Computed values

Calculations on neutral antisite Au on the Cu sublattice in auricupride (Cu3Au) (32-atom supercell) with DFT (PBEsol) yield a density of states within about 0.4 eV of the Fermi level of 0.292 states/eV per atom. Calculations on the (100) face of tetragonal Al3In (I4/mmm) (d_slab = 6.3 Å) with DFT (PBE) yield a work function of 4.3 eV.